Simulation summary

compound; system; functional; remark; result
aqueous equilibrium [In(HO2)(H2O)5]²⁺ + HO2⁻ ⇌ [In(HO2)2(H2O)5]⁺; ligand, in any protonation state: peroxide; r²SCAN-D4/SMD//B3LYP-D4 with no outer waters; "the same calculation in ωB97M-V/SMD missed its lab check; the method's mean absolute error on like measurements is 8.8 log units"; log10 of the stability constant at 25 °C 14.3
the aqueous equilibrium [Fe(NH3)(H2O)5]³⁺ + NH3 ⇌ [Fe(NH3)2(H2O)4]³⁺ + H2O; -; PBE0-D3(BJ)/SMD//B3LYP-D4 with 12 explicit outer waters; "the same calculation in ωB97M-V/SMD missed its lab check; the method's mean absolute error on like measurements is 2.2 log units"; log10 of the stability constant at 25 °C 4.7
reaction [Ce(H2O)8]³⁺ + HO2⁻ ⇌ [Ce(HO2)(H2O)6]²⁺ + 2 H2O in aqueous solution; ligand, in any protonation state: peroxide; ωB97M-V/SMD//B3LYP-D4 with 12 explicit outer waters; "this method missed its lab check; the method's mean absolute error on like measurements is 1.8 log units"; "log10 of the stability constant at 25 °C 5.6; ΔrG° at 25 °C -31.9 kJ/mol"
complexation equilibrium [Ru(H2O)6]²⁺ + C2H2N3⁻ ⇌ [Ru(C2H2N3)(H2O)5]⁺ + H2O in water; ligand, in any protonation state: 1,2,4-triazole; DLPNO-CCSD(T)/CBS//B3LYP-D4 plus ωB97M-V/SMD solvation with no outer waters; "the same calculation in ωB97M-V/SMD missed its lab check; the method's mean absolute error on like measurements is 9.5 log units"; log10 of the stability constant at 25 °C 16.2
complexation equilibrium [Hg(H2O)6]²⁺ + CH2N5⁻ ⇌ [Hg(CH3N5)(OH)(H2O)2]⁺ + 3 H2O in water; ligand, in any protonation state: 5-aminotetrazolate; ωB97M-V/SMD//B3LYP-D4 with no outer waters; "this method missed its lab check; the method's mean absolute error on like measurements is 8.1 log units"; "log10 of the stability constant at 25 °C 14.5; ΔrG° at 25 °C -83.0 kJ/mol"
reaction of [Cu(H2O)4]⁺ with C2H4NO2⁻ in water yielding dissolved [Cu(C2H4NO2)(H2O)] plus 3 H2O; ligand, in any protonation state: glycinate; r²SCAN-D4/SMD//B3LYP-D4 with no outer waters; "the same calculation in ωB97M-V/SMD missed its lab check; the method's mean absolute error on like measurements is 8.8 log units"; log10 of the stability constant at 25 °C 13.1
aqueous complexation reaction [Co(NH3)(H2O)5]3+ + NH3 = [Co(NH3)2(H2O)4]3+ + H2O; -; r²SCAN-D4/SMD//B3LYP-D4 with no outer waters; "the same calculation in ωB97M-V/SMD missed its lab check; the method's mean absolute error on like measurements is 8.8 log units"; log10 of the stability constant at 25 °C 11.3
the aqueous equilibrium [Cu(C2H3N3)(H2O)5]²⁺ + C2H3N3 ⇌ [Cu(C2H3N3)2(H2O)3]²⁺ + 2 H2O; ligand, in any protonation state: 1,2,4-triazole; PBE0-D3(BJ)/SMD//B3LYP-D4 with no outer waters; "the same calculation in ωB97M-V/SMD missed its lab check; the method's mean absolute error on like measurements is 8.8 log units"; log10 of the stability constant at 25 °C 3.3
aqueous equilibrium [GaCl4]⁻ + Cl⁻ ⇌ [GaCl5]²⁻; -; DLPNO-CCSD(T)/CBS//B3LYP-D4 plus ωB97M-V/SMD solvation with no outer waters; "the same calculation in ωB97M-V/SMD missed its lab check; the method's mean absolute error on like measurements is 9.5 log units"; log10 of the stability constant at 25 °C -9.0
formation of [InF6]³⁻ and H2O from [InF5(H2O)]²⁻ and F⁻ in aqueous solution; -; ωB97M-V/C-PCM//B3LYP-D4 with no outer waters; the same calculation in ωB97M-V/SMD missed its lab check; log10 of the stability constant at 25 °C 7.1
the aqueous equilibrium [Pb(NO3)(H2O)4]⁺ + NO3⁻ ⇌ [Pb(NO3)2(H2O)2] + 2 H2O; ligand, in any protonation state: nitrate; r²SCAN-D4/SMD//B3LYP-D4 with 12 explicit outer waters; "the same calculation in ωB97M-V/SMD missed its lab check; the method's mean absolute error on like measurements is 1.9 log units"; log10 of the stability constant at 25 °C 2.3
the aqueous equilibrium [Mn(H2O)6]²⁺ + C2H2N3⁻ ⇌ [Mn(C2H2N3)(H2O)5]⁺ + H2O; ligand, in any protonation state: 1,2,4-triazole; PBE0-D3(BJ)/SMD//B3LYP-D4 with no outer waters; "the same calculation in ωB97M-V/SMD missed its lab check; the method's mean absolute error on like measurements is 8.8 log units"; log10 of the stability constant at 25 °C 9.0